{"formula": "Rb6SrF8", "sg": "Fm-3m, no. 225", "xc": "r2SCAN", "formation energy [eV per atom]": -3.12}
{"formula": "layered perovskite La2Ti2O7", "sg": "P2_1, no. 4", "xc": "r2SCANh", "formation energy [eV per atom]": -3.68}
{"formula": "Ba2AuSn16", "sg": "Fd-3m, no. 227", "xc": "r2SCAN", "formation energy [eV per atom]": -0.21}
{"formula": "SiO2", "sg": "C2/m, no. 12", "measured": "SiO2 (amorphous, glass): formation enthalpy = -903.49 kJ/mol, or -3.1213 eV/atom", "xc": "r2SCAN", "formation energy [eV per atom]": -2.73}